| crystal | symmetry | system | method | remark | result |
|---|---|---|---|---|---|
| Pd4Ge | Cmmm | - | HSEsol | - | electronic density of states near the Fermi level (within about 0.4 eV) 0.309 states/eV per atom |
| Ca3InO | Pm-3m | - | rev-vdW-DF2 | - | electronic density of states near the Fermi level (within about 0.4 eV) 0.552 states/eV per atom |
| orthorhombic lanthanum indate | Pnma | S dopant on an O site (S_O) (4-fold site), sublattice concentration 1/24 | r²SCAN+D3(BJ)-ATM | - | calculated maximum gap around the Fermi energy 3.265 eV; calculated energy gap between occupied and unoccupied states 3.265 eV |
| In5Sn2(001) surface | C2/m | film thickness 22.1 Å | MS-B86bl | - | electron work function 3.82 eV |
| Sr4Pd6Cu2SnSb7 | Cm | pair arrangement: intermediate | HSE06 | - | electronic density of states near the Fermi level (within about 0.4 eV) 0.340 states/eV per atom |
| LaYPd2In4(010) surface | Amm2 | film thickness 9.1 Å | PBEsol | - | electron work function 3.92 eV |
| CrPt4Cu3 | C2/m | - | r²SCAN | doubtful: the average over energy may be far from the value at the Fermi level itself, and can even change the other way | spin polarization P close to the Fermi level 23.71 % |
| FeCo2(110) surface | C2/m | film thickness 3.4 Å | r²SCAN | - | calculated VBM–CBM gap 0.00 eV |